Cu2MgGeS2Te2 [Fmm2] was studied in HISS, where its CBM effective mass equals 0.40 mₑ.